DFT results

According to DFT-r2SCAN, Y4PtAsS2 in P2/m has a Bader partial charge averaged over Y sites of 1.80 e, a Bader partial charge averaged over Pt sites of -2.14 e, a Bader partial charge averaged over As sites of -1.90 e and a Bader partial charge averaged over S sites of -1.59 e.
According to DFT-r2SCAN, Ca2Ag3Sn4 in Fmmm has a Bader partial charge averaged over Ca sites of 1.38 e, a Bader partial charge averaged over Ag sites of -0.50 e and a Bader partial charge averaged over Sn sites of -0.31 e.